Simulation summary

Sn2Ir (I4/mcm), in the CoSn2 lattice
functional: HSE06 hybrid DFT
density of states within about 0.2 eV of the Fermi level: 0.202 states/eV per atom

Cu3ZrS4 (I-42m)
functional: r²SCAN+SOC
density of states within about 0.2 eV of the Fermi level: 1.087 states/eV per atom

BiNiLa (P63/mmc)
functional: WC
density of states within about 0.2 eV of the Fermi level: 0.530 states/eV per atom

Al4AsS3 (I4/mmm), under uniaxial strain of +3.6% in the [001] direction
functional: HSEsol
density of states within about 0.2 eV of the Fermi level: 0.278 states/eV per atom
energy relative to the unstrained cell: 7.720 meV/atom
uniaxial stress, positive in tension: 3.517 GPa